DFT results

crystal & symmetry & functional & result \\
\hline
mercury chromium oxide Hg$_{2}$CrO$_{4}$ & I4/mmm, no. 139 & PBE & V/N 13.1 A^3/atom \\
rubidium hydroxide (RbOH) & Cmcm, no. 63 & revPBE & lowest optical phonon frequency at Γ (imaginary shown as negative) 55.55 cm-1 \\